Calculated properties

PBEsol ΔSCF on r2SCAN+rVV10 geometries gives a surface Al atom (bonded to 3 O, and to Cl of the adsorbate; 0.7 Å above the adsorbate-free surface's top heavy atom) beside intact adsorbed MoOCl4 on bare α-Al2O3(0001) (coverage 0.73 per nm²) (remark: its lab check passed, but had no case like this; partly dissociated, with a bond stretched by over 18%; a bond of the surface opens) an Al 2p3/2 chemical shift referenced to the substrate's own Al 2p3/2 line of 0.60 eV.